According to anisotropic Eliashberg theory in r²SCAN, Sc2SeS [R-3m] has a Tc within anisotropic Migdal-Eliashberg theory at the r2SCAN level of 1.4 K.
According to anisotropic Eliashberg theory in r²SCAN, orthorhombic Y₃Ge₅ has a Tc within anisotropic Migdal-Eliashberg theory at the r2SCAN level of 5.5 K.
At the anisotropic Eliashberg theory in r²SCAN level, Zr6ON5 [C2/m] shows a Tc within anisotropic Migdal-Eliashberg theory at the r2SCAN level of 19.8 K.
At the anisotropic Eliashberg theory in r²SCAN level, NbTi₂O [Cmmm] shows a Tc within anisotropic Migdal-Eliashberg theory at the r2SCAN level of 0.0 K.
At the anisotropic Eliashberg theory in r²SCAN level, PtLa₂ [R3̄m] shows a Tc within anisotropic Migdal-Eliashberg theory at the r2SCAN level of 2.2 K.
At the anisotropic Eliashberg theory in r²SCAN level, Cu4Se5S [Pmmn] shows a Tc within anisotropic Migdal-Eliashberg theory at the r2SCAN level of 3.2 K.
According to anisotropic Eliashberg theory in r²SCAN, Er₃Nd₂Te₆ [C2/m] has a Tc within anisotropic Migdal-Eliashberg theory at the r2SCAN level of 0.2 K.
According to anisotropic Eliashberg theory in r²SCAN, Zr₄ScN₄ [I4/m] has a Tc within anisotropic Migdal-Eliashberg theory at the r2SCAN level of 13.1 K.
According to anisotropic Eliashberg theory in r²SCAN, Cu₃Pm [P6₃/mmc] has a Tc within anisotropic Migdal-Eliashberg theory at the r2SCAN level of 1.8 K.
At the anisotropic Eliashberg theory in r²SCAN level, Ti₅Ge₃ [P6₃/mcm] shows a Tc within anisotropic Migdal-Eliashberg theory at the r2SCAN level of 0.0 K.
According to anisotropic Eliashberg theory in r²SCAN, KCs₂ [I4/mmm] has a Tc within anisotropic Migdal-Eliashberg theory at the r2SCAN level of 0.0 K.
According to anisotropic Eliashberg theory in r²SCAN, Zr₄HfO [C2/c] has a Tc within anisotropic Migdal-Eliashberg theory at the r2SCAN level of 0.6 K.
According to anisotropic Eliashberg theory in r²SCAN, In₇Ba₂Ge [P4̄m2] has a Tc within anisotropic Migdal-Eliashberg theory at the r2SCAN level of 0.2 K.
At the anisotropic Eliashberg theory in r²SCAN level, Cu₇Ge₃ [C2/m] shows a Tc within anisotropic Migdal-Eliashberg theory at the r2SCAN level of 0.2 K.
At the anisotropic Eliashberg theory in r²SCAN level, Ta₄SiC₂ [Cmcm] shows a Tc within anisotropic Migdal-Eliashberg theory at the r2SCAN level of 0.9 K.
At the anisotropic Eliashberg theory in r²SCAN level, HfCu4Ag [F-43m] shows a Tc within anisotropic Migdal-Eliashberg theory at the r2SCAN level of 0.5 K.